{"compound": "VMnGaC", "space_group": "P-3m1", "system": "Zn substituting for Mn, 1 in 8", "method": "PBEsol+DMFT", "largest long-lived d-shell local moment in the paramagnetic state [Bohr magnetons]": 1.628, "largest instantaneous d-electron local moment [Bohr magnetons]": 2.390}
{"compound": "trigonal cobalt nickel germanide (Co₆NiGe₄)", "space_group": "P3m1", "system": "neutral Co vacancy defect (VCo) (site 5 of 6), 33-atom supercell", "method": "PBEsol+DMFT", "largest long-lived d-shell local moment in the paramagnetic state [Bohr magnetons]": 0.562, "largest instantaneous d-electron local moment [Bohr magnetons]": 1.508}